isolated slab with 3 metal-atom layers built from bulk P21/c ZrO2 in the (101) orientation, bare / HSE06 on r2SCAN+rVV10 geometries (remark: this method missed its lab check; it may have no barrier to the lower form; only metastable; the k-mesh can miss a band edge) / E_vac − E_VBM(bulk) averaged over both surfaces: 8.32 eV
isolated slab with 6 metal-atom layers built from bulk P21/c Hf0.5Zr0.5O2 in the (001) orientation, Hf and Zr in alternate planes, with 2 HF taken up on each face per 27 Å² cell / r2SCAN+rVV10 (remark: not checked against measurements; sensitive to the arrangement of H; the k-mesh can miss a band edge) / ionization energy of the surface with the higher vacuum level: 8.06 eV / ionisation energy on the lower-vacuum-level side: 6.82 eV / electron affinity χ on the side with the higher vacuum level: 3.64 eV / electron affinity χ at the face with the lower vacuum level: 2.39 eV / calculated electronic band gap (counting any surface states): 4.42 eV
free-standing HfO2 slab (parent phase: tetragonal P42/nmc, orientation: (110), cation layers: 6), indexed on a 3.6 × 3.6 × 5.2 Å cell, in-plane lattice relaxed, with areas as cut, bare, held to its symmetry / HSE06 on r2SCAN+rVV10 geometries (remark: this method missed its lab check; keeps its phase only while its symmetry is held; the k-mesh can miss a band edge) / E_vac − E_VBM(bulk) averaged over both surfaces: 9.15 eV
freestanding (001)-oriented HfO2 thin film 6 cation layers thick, cut from the ferroelectric orthorhombic Pca2_1 phase, polar axis c, 1×2 cell, with 2 × (OH⁻ added on the positive face and H⁺ added on the negative face), doped with 2 Al for Hf and 1 O vacancy per 52 Å² cell, dopants in the outermost cation layer at the polarization's positive face / one-shot HSE06 on r2SCAN+rVV10 orbitals and geometries (remark: not checked against measurements; includes a lasting rearrangement of the host; sensitive to the arrangement of H; the k-mesh can miss a band edge) / ionization potential (IP) on the positive-polarization side: 6.84 eV / ionization potential of the negatively polarized surface: 6.72 eV / electron affinity of the positive polar surface: 1.44 eV / electron affinity (EA) on the face with negative polarisation charge: 1.32 eV / calculated electronic band gap (counting any surface states): 5.40 eV
substrate-free cubic CeO2 film (Fm-3m fluorite phase, (110) orientation, 12 cation layers), bare / one-shot HSE06 on r2SCAN+rVV10 orbitals and geometries (remark: not checked against measurements; the k-mesh can miss a band edge) / ionisation energy (mean of both faces): 5.67 eV
free-standing rock-salt (Fm-3m) GaN(100) slab with 5 cation layers, bare / HSE06 on r2SCAN+rVV10 geometries (remark: this method missed its lab check; the k-mesh can miss a band edge) / E_vac − E_VBM(bulk) averaged over both surfaces: 5.17 eV
a free-standing (101) film of 6 cation layers cut from tetragonal (P42/nmc) HfO2, indexed on a 3.6 × 3.6 × 5.2 Å cell, bare, doped with 1 Nb for Hf and 1 N for O per 45 Å² cell, dopants in the second cation layer / r2SCAN+rVV10 (remark: not checked against measurements; the doped film is only metastable; the k-mesh can miss a band edge) / ionisation potential of the dopant-side surface: 7.16 eV / IE (face away from the dopants): 7.15 eV / surface electron affinity on the side of the slab closer to the dopants: 3.61 eV / electron affinity (E_vac − EC), far face: 3.61 eV / calculated electronic band gap (counting any surface states): 3.54 eV
a free-standing (01-12) film of 14 cation layers cut from α (corundum, R-3c) Ga2O3, indexed on a 5.0 × 5.0 × 13.4 Å cell, bare / r2SCAN+rVV10 (remark: the same calculation in HSE06 missed its lab check; the k-mesh can miss a band edge) / E_vac − E_VBM(bulk) averaged over both surfaces: 7.32 eV
a free-standing (100) film of 6 cation layers cut from rutile (P42/mnm) SnO2, 2×1 cell, with 2 × (O replaced by NH) on each face per 30 Å² cell / r2SCAN+rVV10 (remark: the same calculation in HSE06 missed its lab check; sensitive to the arrangement of H; the k-mesh can miss a band edge) / ionisation energy from the bulk band edge (face with the higher vacuum level): 7.21 eV / ionization energy from the bulk VBM at the surface with the lower vacuum level: 6.16 eV
isolated slab with 6 metal-atom layers built from bulk P21/c HfO2 in the (-111) orientation, bare, doped with 2 Nd for Hf and 1 O vacancy per 44 Å² cell, dopants in the middle layers / r2SCAN+rVV10 (remark: not checked against measurements; the k-mesh can miss a band edge; 4f levels left out) / ionization energy of the surface with the higher vacuum level: 6.83 eV / ionisation energy on the lower-vacuum-level side: 6.39 eV / electron affinity χ on the side with the higher vacuum level: 3.18 eV / electron affinity χ at the face with the lower vacuum level: 2.75 eV / calculated electronic band gap (counting any surface states): 3.64 eV
free-standing rock-salt (Fm-3m) MgO(210) slab with 14 cation layers, bare / one-shot HSE06 on r2SCAN+rVV10 orbitals and geometries (remark: not checked against measurements; the k-mesh can miss a band edge) / ionisation energy (mean of both faces): 6.40 eV / electron affinity averaged over both surfaces: 1.65 eV / calculated electronic band gap (counting any surface states): 4.75 eV
substrate-free TiO2 film (tetragonal rutile, P42/mnm) with (101) orientation and 10 layers of cations, bare / r2SCAN+rVV10 (remark: not checked against measurements; the k-mesh can miss a band edge) / ionisation energy (mean of both faces): 6.93 eV / electron affinity averaged over both surfaces: 4.62 eV / calculated electronic band gap (counting any surface states): 2.31 eV